First-principles data

Compound & Space group & Functional & Colour CIELAB (L*) & Colour CIELAB (a*) & Colour CIELAB (b*) & Colour CIELAB (C*) \\
\hline
Pd2CuZn5 & I4/mmm & r2SCAN & 90 & -2 & 16 & 17 \\
orthorhombic Y-Mg-Au-Sn compound Y3Mg2Au3Sn & Amm2 & r2SCAN & 79 & 1 & 5 & 5 \\
monoclinic Ca-Rh-Ag compound Ca8RhAg2 & C2/m & r2SCAN & 82 & -3 & 5 & 5 \\
rhombohedral Ca4Y3ScSe8 (calcium yttrium scandium selenide) & R-3m & r2SCAN & 34 & 23 & -5 & 24 \\
tetragonal La-Mg-Pd compound LaMgPd6 & P4/mmm & r2SCAN & 75 & 1 & -5 & 5 \\
Ca4PdAu2 & R-3m & r2SCAN & 80 & -4 & 7 & 8 \\
orthorhombic Ba-Pd-Bi compound Ba2Pd2Bi & Immm & r²SCAN+rVV10 & 70 & 1 & 2 & 2 \\
tetragonal Ta-Nb-Ni-Pt compound TaNbNiPt & P4mm & r2SCAN & 80 & -2 & 0.00 & 2 \\
tetragonal Mn-Cu-Au compound MnCu4Au5 & P4/mmm & r2SCAN & 84 & 2 & 10 & 10 \\
orthorhombic ruthenium monosilicide & Immm & r2SCAN & 69 & 1 & -3 & 3 \\
cubic SrPd3S4 (strontium palladium sulfide) & Pm-3n & r2SCAN & 70 & 0.00 & -1 & 1 \\
PdNb4S8 & P63/mmc & r2SCAN & 65 & -2 & -6 & 7 \\
rhombohedral Sr-Ni-Zn-Ga compound Sr2NiZn6Ga & R-3m & r2SCAN & 80 & -1 & 0.00 & 1 \\
monoclinic Ga-Sn compound GaSn4 & C2/m & r2SCAN & 95 & 0.00 & 0.00 & 0.00 \\
rhombohedral Hf2Zr3P2Te4 & R-3m & r²SCAN+rVV10 & 73 & 0.00 & 0.00 & 0.00 \\
BaSrPt2Sn4 & Amm2 & r2SCAN & 72 & 0.00 & -1 & 1 \\